Calculated properties

Crystal & Space group & Case & Functional & Remark & Result \\
\hline
Co4PdNi & P-6m2 & - & hybrid DFT (HSE06) & - & near-Fermi-level density of states (DOS, window half-width ≈ 0.2 eV) 0.331 states/eV per atom; spin polarization P close to the Fermi level -31.20 %; highest spin magnetic moment among all atomic sites 2.159 Bohr magnetons \\
orthorhombic ZrTa5C6 & Cmmm & (010) surface, 13.4 Å film & mTASK & - & near-Fermi-level density of states (DOS, window half-width ≈ 0.2 eV) 0.255 states/eV per atom \\
ZrZn3 & P63/mmc & (0001) surface, 4.3 Å film & MS-B86bl & doubtful & near-Fermi-level density of states (DOS, window half-width ≈ 0.2 eV) 0.796 states/eV per atom \\
tetragonal Pd2Ni & I4/mmm & (001) surface, 5.4 Å film & hybrid DFT (HSE06) & doubtful: the cells may be in different spin or electronic states, so their differences needn't come from the stated change & near-Fermi-level density of states (DOS, window half-width ≈ 0.2 eV) 0.301 states/eV per atom; spin polarization P close to the Fermi level -17.88 %; highest spin magnetic moment among all atomic sites 1.456 Bohr magnetons \\
β-W & - & (311) surface, 4.4 Å film & r²SCAN+SOC & - & near-Fermi-level density of states (DOS, window half-width ≈ 0.2 eV) 0.865 states/eV per atom \\
tetragonal Ti4NiZn & P4/mmm & - & DFT (LDA) & - & near-Fermi-level density of states (DOS, window half-width ≈ 0.2 eV) 0.846 states/eV per atom \\
hexagonal Ru4Pt & P63/mmc & (10-10) surface, 9.4 Å film & hybrid DFT (HSE06) & - & near-Fermi-level density of states (DOS, window half-width ≈ 0.2 eV) 0.883 states/eV per atom \\
YRh2Ga2 & - & thin (100)-oriented layer, about 8 Å thick (on the ordered crystal's own axes), with Ge for the outermost Ga & WC & - & near-Fermi-level density of states (DOS, window half-width ≈ 0.2 eV) 0.655 states/eV per atom \\
orthorhombic Hf2N & Pnnm & (010) surface, 8.2 Å film & hybrid DFT (HSE06) & - & near-Fermi-level density of states (DOS, window half-width ≈ 0.2 eV) 0.626 states/eV per atom \\
TiVMo2N4 & P3m1 & (11-20) surface, 7.0 Å film & DFT (r2SCAN) & - & near-Fermi-level density of states (DOS, window half-width ≈ 0.2 eV) 0.467 states/eV per atom \\
WReSe4 & Pmmn & sheet, 1 layer & r²SCAN+D3(BJ) & - & near-Fermi-level density of states (DOS, window half-width ≈ 0.2 eV) 0.403 states/eV per atom \\
monoclinic Au3Ag7 & C2/m & (100) surface, 7.9 Å film & DFT (r2SCAN) & - & near-Fermi-level density of states (DOS, window half-width ≈ 0.2 eV) 0.285 states/eV per atom \\
orthorhombic Sc3CuO & Cmcm & (110) surface, 12.5 Å film & HISS & - & near-Fermi-level density of states (DOS, window half-width ≈ 0.2 eV) 0.553 states/eV per atom \\
Au4CuGa & Cmmm & (010) surface, 16.3 Å film & vdW-DF-C09 & - & near-Fermi-level density of states (DOS, window half-width ≈ 0.2 eV) 0.268 states/eV per atom \\
tetragonal Nb4O5 & P42/nmc & (001) surface, 7.2 Å film & r²SCAN+SOC & - & near-Fermi-level density of states (DOS, window half-width ≈ 0.2 eV) 0.247 states/eV per atom \\
tetragonal Mg4ZnGa & P4/mmm & (110) surface, 6.9 Å film & hybrid DFT (HSE06) & doubtful & near-Fermi-level density of states (DOS, window half-width ≈ 0.2 eV) 0.405 states/eV per atom \\
orthorhombic La2IrPd & Amm2 & (010) surface, 7.9 Å film & mBEEF & - & near-Fermi-level density of states (DOS, window half-width ≈ 0.2 eV) 0.751 states/eV per atom \\
orthorhombic SrAu2AgGe & Imm2 & (010) surface, 9.0 Å film & r²SCAN+D3(BJ)-ATM & - & near-Fermi-level density of states (DOS, window half-width ≈ 0.2 eV) 0.404 states/eV per atom \\
hexagonal Ti4C2SbP & P-6m2 & (11-20) surface, 7.9 Å film & DFT (r2SCAN) & - & near-Fermi-level density of states (DOS, window half-width ≈ 0.2 eV) 0.425 states/eV per atom \\
tetragonal BaFe2Si2 & I4/mmm & (101) surface, 7.6 Å film & DFT (LDA) & - & near-Fermi-level density of states (DOS, window half-width ≈ 0.2 eV) 1.048 states/eV per atom; spin polarization P close to the Fermi level -29.23 %; highest spin magnetic moment among all atomic sites 1.820 Bohr magnetons \\
NbCu2Zn3 & P4/mmm & - & GAM & - & near-Fermi-level density of states (DOS, window half-width ≈ 0.2 eV) 0.370 states/eV per atom \\
orthorhombic Pt3Ni & Pmmm & (110) surface, 8.8 Å film & DFT (r2SCAN) & - & near-Fermi-level density of states (DOS, window half-width ≈ 0.2 eV) 0.972 states/eV per atom; spin polarization P close to the Fermi level -30.82 %; highest spin magnetic moment among all atomic sites 1.160 Bohr magnetons \\
tetragonal Ir4CoAl5 & P4/mmm & (110) surface, 8.4 Å film & BEEF-vdW & - & near-Fermi-level density of states (DOS, window half-width ≈ 0.2 eV) 0.467 states/eV per atom; spin polarization P close to the Fermi level -11.08 % \\
cubic Fe3Ge & Fm-3m & (110) surface, 6.0 Å film & DFT (PBEsol) & - & near-Fermi-level density of states (DOS, window half-width ≈ 0.2 eV) 0.989 states/eV per atom; highest spin magnetic moment among all atomic sites 2.583 Bohr magnetons \\
tetragonal RuPt4Pd3 & I4/mmm & (100) surface, 9.7 Å film & r²SCAN+SOC & - & near-Fermi-level density of states (DOS, window half-width ≈ 0.2 eV) 1.470 states/eV per atom \\
orthorhombic Nb8Ir & Fmmm & (001) surface, 13.7 Å film & hybrid DFT (HSE06) & - & near-Fermi-level density of states (DOS, window half-width ≈ 0.2 eV) 0.739 states/eV per atom \\
Y5PtZn4 & P4/mmm & - & r²SCAN+SOC & - & near-Fermi-level density of states (DOS, window half-width ≈ 0.2 eV) 0.751 states/eV per atom \\
rhombohedral Sc2ZrN2 & R-3m & - & hybrid DFT (HSE06) & - & near-Fermi-level density of states (DOS, window half-width ≈ 0.2 eV) 0.405 states/eV per atom \\
CoPtNi2Si5 & P3m1 & (11-20) surface, 5.6 Å film & hybrid DFT (HSE06) & - & near-Fermi-level density of states (DOS, window half-width ≈ 0.2 eV) 0.257 states/eV per atom \\
tetragonal Zr2TiNi & P4mm & (110) surface, 6.5 Å film & DFT (LDA) & - & near-Fermi-level density of states (DOS, window half-width ≈ 0.2 eV) 1.533 states/eV per atom \\
trigonal MnSeTe & P3m1 & 2D sheet, 3 layers & rVV10 & - & near-Fermi-level density of states (DOS, window half-width ≈ 0.2 eV) 0.536 states/eV per atom; spin polarization P close to the Fermi level 23.01 %; highest spin magnetic moment among all atomic sites 3.111 Bohr magnetons; MCA energy per film area (positive: easy axis, negative: easy plane) 4.262 mJ/m²; orbital moment of the most magnetic element 0.053 Bohr magnetons \\
orthorhombic Ta2NbP & Cmcm & - & DFT (r2SCAN) & - & near-Fermi-level density of states (DOS, window half-width ≈ 0.2 eV) 0.434 states/eV per atom \\